When the reaction PF2* → PF* + F* on Ru(0001) is calculated with RPBE//rev-vdW-DF2 (remark: not checked against measurements), the ΔE$_r$ (each adsorbed species calculated separately) is -0.06 eV.
When the gas-phase reaction TeMeEt → TeMe + Et is calculated with a collision-limit estimate on CCSD(T)//PBE0-D3(BJ) (remark: not checked against measurements; spin-orbit coupling is treated only roughly), the log10 of an upper bound on the high-pressure rate constant in s⁻¹ at 200 °C is -5.1, the log10 of an upper bound on the high-pressure rate constant in s⁻¹ at 300 °C is -0.9 and the log10 of an upper bound on the high-pressure rate constant in s⁻¹ at 400 °C is 2.0.